rutile TiO2, La incorporated on the Ti sublattice (LaTi) by HSE06 hybrid DFT (remark: less sure for a partly filled d or f shell; the host's gap is unsure; not checked against measurements) => transition level above valence band (+1/-1) 1.00 eV, transition level below conduction band (+1/-1) 2.41 eV
W adatom defect in free-standing monolayer MoS2 (2H phase) by dielectric-dependent range-separated hybrid r2SCAN (remark: the same atoms are lower as another defect; a charge is only barely stable; such values missed their lab check) => transition level above valence band (+2/+1) 0.05 eV, transition level below conduction band (+2/+1) 2.70 eV, transition level relative to the vacuum level (+2/+1) -6.61 eV